- gamma-P3N5 (Imm2, no. 44), -2.4% isotropic strain within the (001) plane: PBE+D3(BJ) CBM effective mass 1.06 m₀
- rhombohedral AgHF2 (R-3m, no. 166): RPBE CBM effective mass 0.61 m₀
- monoclinic KO3Cl: PBEsol+D3(BJ) CBM effective mass 1.99 m₀
- trigonal Ge2SbAsS5 (P3m1, no. 156): rev-vdW-DF2 CBM effective mass 0.59 m₀
- tetragonal CsLiZnF4 (cesium lithium zinc fluoride) (P4/mmm, no. 123), at 8 GPa: mBJ CBM effective mass 0.72 m₀
- monoclinic Ga3Al3Sb3Bi2As (Cm, no. 8), at 6 GPa: PBEsol (remark: doubtful) CBM effective mass 0.16 m₀
- AlInGa2O6 (P-3m1), +0.75% biaxial strain in the (10-10) plane: PBEsol CBM effective mass 0.22 m₀
- ordered InSe0.75S0.25, 2D sheet, +1.6% in-plane biaxial strain: PBE CBM effective mass 0.19 m₀
- rhombohedral CdPtF6 (cadmium platinum fluoride) (R-3m, no. 166): PBEsol CBM effective mass 1.24 m₀
- ferroelectric orthorhombic ZrO2: PBEsol (remark: doubtful) CBM effective mass 1.78 m₀
- orthorhombic ordered GaP0.25As0.75 (Amm2, no. 38): r²SCAN CBM effective mass 0.08 m₀; vs observed: GaP0.25As0.75 (alloy, F-43m): electron mass = 0.15 m_e (5.7e+18 carriers per cm³, 300 K, n-type, reflectivity and Faraday rotation)
- BaSrHf2O6 (Imm2): mBJ CBM effective mass 0.66 m₀
- rhombohedral BaNi2P2O8 (R-3, no. 148): PW91 (remark: doubtful) CBM effective mass 8.52 m₀
- tetragonal YTaO4 (yttrium tantalum oxide) (P-4m2, no. 115): PBEsol (remark: doubtful) CBM effective mass 0.66 m₀
- brannerite-type CdV2O6, +1% isotropic strain within the (010) plane: AM05 CBM effective mass 1.68 m₀
- triclinic AsNbO4 (P-1, no. 2): r²SCAN (remark: doubtful) CBM effective mass 1.82 m₀
- trigonal Cd2HgZnS4 (cadmium mercury zinc sulfide) (P3m1, no. 156): PBEsol CBM effective mass 0.09 m₀
- BaCa2Sb2 (P-3m1): RPBE CBM effective mass 0.52 m₀
- monoclinic SnGe2SiO8 (C2/m, no. 12): PBE+D3(BJ) CBM effective mass 0.25 m₀
- hexagonal TlGaS2 (thallium gallium sulfide) (P-6m2, no. 187): PBE+D3(BJ) CBM effective mass 0.09 m₀
- delafossite CuRhO2 (R-3m): r²SCAN CBM effective mass 0.56 m₀
- BaPbHf2O6 (P4/mmm): TPSS (remark: doubtful) CBM effective mass 0.81 m₀
- rutile GeO2 (P42/mnm, no. 136): LAK CBM effective mass 0.25 m₀
- tetragonal Ba2HfPbO6 (barium hafnium lead oxide) (P4/mmm, no. 123): revPBE CBM effective mass 0.17 m₀
- tetragonal RbAgO (rubidium silver oxide) (P4/nmm, no. 129): PBEsol CBM effective mass 0.64 m₀
- ScYAlN3 (I4mm): mBJ CBM effective mass 0.37 m₀
- orthorhombic ordered Ge0.25Si0.75O2 (Cmmm, no. 65), +0.8% isotropic strain within the (001) plane: PBEsol CBM effective mass 0.42 m₀
- monoclinic Zr3Ge3N8 (C2, no. 5), (100) plane strained biaxially by +1%, remaining dimensions unchanged: PBEsol CBM effective mass 0.66 m₀
- cubic NaBaZrBiO6 (F-43m, no. 216), -1.2% isotropic strain within the (001) plane: PBE (remark: doubtful) CBM effective mass 0.34 m₀
- tetragonal B2TaNbO8 (I-4m2, no. 119), -1% [110] uniaxial strain: LDA (remark: doubtful: the result may have an error that comes from the set-up or the analysis) CBM effective mass 3.14 m₀
- orthorhombic KScSn2O6 (potassium scandium tin oxide) (Amm2, no. 38): PBEsol CBM effective mass 0.23 m₀
- rhombohedral Y2Sc2GaN5 (yttrium scandium gallium nitride) (R3m, no. 160): r²SCAN CBM effective mass 0.31 m₀